orthorhombic BaCl2 | DFT (LDA) | effective mass of electrons 0.64 m₀